compound  symmetry  system  functional  remark  result
alpha-Al₂O₃  R-3c, rhombohedral  complex of a Hf substitutional on Al and interstitial H, charge +1, spin 1/2, about C1 symmetry, nucleus: Al with 6 O at 1.89 to 1.93 Å and 1 H at 1.93 Å, 1.93 Å from the atom with the most spin  DD-PBE0 on HSE06 geometries  this charge is never the stable one  ²⁷Al quadrupolar coupling constant 0.57 MHz; spin density integrated over the atom's Voronoi cell -0.004 electrons
reaction Ti(N(CH3)2)3(Cp)* → Ti(CH3NCH2)(N(CH3)2)2(Cp)* + H* on Si-terminated C54-TiSi2(111) precovered with 17.6 Ti per nm²  -  periodic surface cell of 1.82 square nanometres  optB88-vdW//rev-vdW-DF2  the same calculation in rev-vdW-DF2 missed its lab check on clean surfaces' barriers; the program warned about an electronic state; it binds differently on the clean surface  change in transition-state energy from the clean surface, with both energies relative to the gas -2.94 eV
alpha-GaN  -  complex of a Ca substitutional on Ga and a Mn substitutional on Ga, lowest-energy structure taken separately for each charge  HSE06  not checked against measurements  minimum eigenvalue of the elastic dipole tensor P(q = +1), electron chemical potential at the VBM (positive for a defect that expands the host) 7.4 eV; middle eigenvalue of the elastic dipole tensor, charge state +1, EF at the valence band maximum (positive for lattice expansion) 12.4 eV; most positive principal value of the elastic dipole tensor for charge state +1, Fermi level pinned at the VBM (positive for an expansive defect) 14.6 eV
clean AlN(0001) slab with Al adatoms in 2×2 periodicity  -  neutral As atom on N's site, computational cell spanning 1.00 nm^2  HSE06-D3(BJ)//r²SCAN+rVV10  includes a rearrangement of the surface; its k-points omit Γ, so the gap may be too wide  calculated slab band gap including surface states, with As in the sixth atomic layer 1.85 eV; highest occupied level of the slab (with As in the sixth atomic layer, relative to vacuum) -4.62 eV; lowest unoccupied level of the slab (with As in the sixth atomic layer, relative to vacuum) -2.77 eV
otherwise H-terminated Ge(001)-(2×1)  -  reaction SiH2Cl2(g) → SiH2Cl* + Cl* (dissociative adsorption; SiH2Cl goes to the Ge atom and Cl to the B atom) at the two atoms of one dimer (bare Ge and bare B), 2.56 nm² simulation cell  rev-vdW-DF2//r²SCAN+rVV10  not checked against measurements  adsorption energy prior to reaction, negative for binding -0.34 eV
rhombohedral LaAlO3  R-3c  Ca on La's site next to Hf on Al's site, in its lowest form at each charge  HSEsol  rough, as the host's stress is far from linear; depends on the cell's size; not checked against measurements  dε(+1/0)/dP, referenced to the VBM -7 meV/GPa; pressure coefficient of EC − ε(+1/0) -4 meV/GPa
β-Si₃N₄(0001) (6.0 NH₂/nm², 6.0 NH/nm²)  -  C atom (in a molecule with no bond to the surface; bonded to 3 H and O) of intact adsorbed Hf(MeCp)2Me(OMe), surface coverage 0.67 nm⁻²  PBEsol ΔSCF on r²SCAN+rVV10 geometries  not checked against measurements  core-level C 1s binding-energy shift (relative to C bonded to 3 H and O in gaseous Hf(MeCp)2Me(OMe)) -1.38 eV
InGaZnO₄  P2/m, monoclinic  complex of a Zn antisite on the Ga site and the Ga vacancy, ordered cations, spin moment of 0 μB in the -2 charge state and 1 μB in the -3 charge state, with the -2 state in a metastable geometry  HSE06 + one-dimensional multiphonon theory  one charge is never the lowest (negative U); may be a broken-symmetry spin state; the pair isn't bound at some charges; the carrier changes its orbital on the way; from an extrapolated curve; near or past the s-wave limit, so it only shows fast capture; such values missed their lab check badly, and real capture can be far faster  direct nonradiative multiphonon hole capture cross section at T = 300 K, initial charge state -3 1.7e-13 cm²; direct nonradiative multiphonon hole capture cross section at T = 150 K, initial charge state -3 2.6e-13 cm²; direct nonradiative multiphonon hole capture cross section at T = 450 K, initial charge state -3 1.3e-13 cm²; direct multiphonon hole capture coefficient at 300 K for the defect in charge state -3 1.4e-06 cm³/s; activation energy of the hole capture cross section near 300 K for charge state -3 -0.02 eV
oxygen-deficient antipolar Pbca HfO₂ with cation fractions of 6.25% Al and 6.25% Gd compensated by vacancies at 3.12% of the oxygen positions  -  stress-free, Hf₂₈Al₂Gd₂O₆₂ SQS supercell, one configuration  r2SCAN  not checked against measurements; the polar phase is strongly distorted  ΔE relative to the polar Pca2_1 phase -8.9 meV per formula unit
Ge(100)-(2×1) with mixed SH/H termination, one SH and one H on every dimer, all SH on a common side of the row  -  etch step (*Ge)2(*GeH)Ge(SH) + H2O(g) + H2O(g) → (*Ge)2Ge(OH)(SH) + *GeH2 + H2O(g) (H2O breaking the Ge-Ge dimer bond, with a second H2O as the proton's relay), one Ge atom whose starting neighbours are S at 2.26, Ge at 2.45, Ge at 2.46 and Ge at 2.50 Å, A = 1.28 nm²  RPBE//r²SCAN+rVV10  not checked against measurements  total co-adsorption energy of the two molecules in the initial state, negative for binding -0.18 eV; reaction energy ΔE = E(separated products) − E(separated reactants) 0.67 eV; reaction energy to the adsorbed products, referenced to the separated reactants, excluding desorption 0.74 eV; desorption energy of the gaseous reaction product -0.07 eV
zinc blende GaSb  F-43m, cubic  complex of a Zn substitutional on Ga and interstitial H, charge 0, C3v symmetry, local vibrational mode: the 2nd highest of 2, a bend or wag of H across its bonds to Sb and Zn, 2-fold degenerate  r2SCAN  less sure, as it changed much with one k-point  harmonic vibrational frequency 302 cm-1
aqueous conversion of [Sc(C2H4NO2)(OH)(H2O)4]⁺ (pentagonal bipyramidal, singlet, ligand bound by 1 amine N and 1 carboxyl O) to [Sc(C2H5NO2)(OH)2(H2O)3]⁺ (octahedral, singlet, ligand bound by 1 carboxyl O, protonated at amine N)  -  balanced by liquid water; ligand, in any protonation state: glycinate  ωB97M-V/SMD//B3LYP-D4 with no outer waters  not checked against measurements  ΔG° at 25 °C 10.2 kJ/mol